First-principles data

| crystal | symmetry | case | functional | result |
|---|---|---|---|---|
| WMn8Ni9Al18 | C2/m | - | DFT (r2SCAN) | mass density 5.88 g cm⁻³; ΔE vs. competing phases 29 meV atom⁻¹; cohesion energy 4.37 eV/atom; D(E_F) 0.41 per eV per atom |
| trigonal YHf2N3 | #164 | - | DFT (r2SCAN) | mass density 10.84 g cm⁻³; ΔE vs. competing phases 51 meV atom⁻¹; cohesion energy 7.11 eV/atom; D(E_F) 0.21 per eV per atom |
| monoclinic TlIn3S5 | #12 | - | DFT (r2SCAN) | mass density 5.38 g cm⁻³; ΔE vs. competing phases -7 meV atom⁻¹; cohesion energy 3.42 eV/atom |
| Ba6Pt2Zn | P-31m | - | DFT (r2SCAN) | mass density 5.04 g cm⁻³; ΔE vs. competing phases 36 meV atom⁻¹; cohesion energy 3.29 eV/atom; D(E_F) 0.47 per eV per atom |
| tetragonal CdZnGe2P4 | #82 | - | DFT (r2SCAN) | mass density 4.39 g cm⁻³; ΔE vs. competing phases 11 meV atom⁻¹; cohesion energy 3.20 eV/atom |
| Ti6Zn2N | P-3m1 | no spin | DFT (r2SCAN) | mass density 5.41 g cm⁻³; cohesion energy 4.54 eV/atom; D(E_F) 1.142 per eV per atom |
| monoclinic Sr3Ir2O7 | #13 | - | DFT (r2SCAN) | mass density 7.94 g cm⁻³; ΔE vs. competing phases 31 meV atom⁻¹; cohesion energy 5.32 eV/atom |
| orthorhombic SrCaSn | #62 | ISPIN = 1 | DFT (r2SCAN) | mass density 3.99 g cm⁻³; cohesion energy 3.09 eV/atom; D(E_F) 0.025 per eV per atom |
| rhombohedral Pb15ZnTe16 | #160 | - | HSEsol | mass density 8.15 g cm⁻³ |
| tetragonal YScZn | #129 | - | DFT (r2SCAN) | mass density 4.70 g cm⁻³; ΔE vs. competing phases 37 meV atom⁻¹; cohesion energy 3.45 eV/atom; D(E_F) 0.76 per eV per atom |
| monoclinic RbCu2(SO4)2(OH)·H2O | #8 | - | DFT (r2SCAN) | mass density 3.65 g cm⁻³; ΔE vs. competing phases -4 meV atom⁻¹; cohesion energy 4.11 eV/atom |
| rhombohedral BiAsTeSe2 | #160 | - | r2SCAN+rVV10 | mass density 6.81 g cm⁻³; ΔE vs. competing phases 10 meV atom⁻¹; cohesion energy 2.94 eV/atom |